DFT results

## α-cristobalite SiO2(101) with 4.9 single silanols per nm², surface O atom (bonded to Si, and to In of the adsorbate; 0.3 Å below the adsorbate-free surface's top heavy atom) beside the adsorbed product of the step O-InMe2* + H2O → O-InMe(OH)* + CH4 (earlier: InMe3 binds at O-H and loses Me as CH4), coverage 0.61 per nm²
HSE06 ΔSCF on r2SCAN+rVV10 geometries results
remark: its lab check passed, but had no case like this; the product may have lower forms
core-level O 1s binding energy (from the vacuum level of the adsorbate-free surface, calibrated to one measured line): 536.29 eV
core-level O 1s binding-energy shift (relative to the substrate's own line): -1.67 eV